Simulation summary

Calculations on the intermediate that forms as the OH⁻ ion splits the In–P bond of an aqueous In(OH)$_{2}$(H$_{2}$O)-PH$_{2}$ cluster used to model InP (3 further explicit waters, etchant at 1 mol/L, hydrolysis; at this point: with the bond broken and no new group other than water on the metal) with ωB97M-V/SMD//B3LYP-D4 yield a Wiberg bond order (WBO) of the indium–phosphorus bond to the leaving group of 0.08, an IAO atomic charge at the In centre of 1.60 e and a leaving-phosphorus IAO charge of -0.67 e. Calculations on the first intermediate (IM1) of the aqueous In(OH)$_{2}$(H$_{2}$O)-PH$_{2}$ + HF reaction (In–P cleavage, InP cluster model) (3 further explicit waters, etchant at 1 mol/L, a path on which the metal first binds the new group; at this point: with the bond whole and no new group other than water on the metal) with ωB97M-V/SMD//B3LYP-D4 yield a Wiberg bond order (WBO) of the indium–phosphorus bond to the leaving group of 0.44, an IAO atomic charge at the In centre of 1.48 e and a leaving-phosphorus IAO charge of 0.20 e.